PBE+D3(BJ) gives GaB$_5$N$_4$P$_2$ (Amm2) (at 4.5 GPa) a longest distance from P to its first shell of neighbours of 1.790 Å and a change in volume of -9.267 %.

DFT-r2SCAN gives TaPO$_5$ (C2/c) (-2.4% biaxial strain in the (100) plane) a longest distance from P to its first shell of neighbours of 1.534 Å and a strain normal to the (100) plane of 0.420 %.

DFT-PBEsol predicts that ordered In$_{0.75}$Ga$_{0.25}$P (Amm2) has a longest distance from P to its first shell of neighbours of 2.563 Å.

DFT (LDA) gives In$_5$GaP$_6$ (Pm) (-4.5% uniaxial strain along [010]) a longest distance from P to its first shell of neighbours of 2.558 Å and a mean transverse strain of 1.220 %.

DFT-PBEsol gives orthorhombic NbPO$_5$ (Pnma) (+2% uniaxial strain along [100]) a longest distance from P to its first shell of neighbours of 1.547 Å and a mean transverse strain of -0.682 %.

DFT-PBEsol gives Sc$_3$RuIr$_2$P$_3$ (Amm2) (-1% biaxial strain in the (010) plane) a longest distance from P to its first shell of neighbours of 2.694 Å and a strain normal to the (010) plane of 0.725 %.

DFT-PBEsol predicts that Nb4AsP3 (Pmm2) has a longest distance from P to its first shell of neighbours of 2.538 Å.

DFT-PBE predicts that MnZnPI (Cm) (+0.75% biaxial strain in the (010) plane) has a longest distance from P to its first shell of neighbours of 2.420 Å and a strain normal to the (010) plane of -0.441 %.